Crystal  Space group  System  Theory  Calculated smallest direct gap [eV]
thortveitite-type indium pyrosilicate  -  (110) facet, 15.6 Å thin film  DFT (PBEsol)  2.470
Hf2ZrS5Se  Cm  sheet, 2 layers  HSE06@PBE  1.940
SnSiGe2  P6_3mc, hexagonal  (10-10) facet, film thickness: 3.6 Å, termination: H  BLYP  1.276
Al3NPAs  P3m1  (11-20) surface, 3.7 Å film  WC  1.690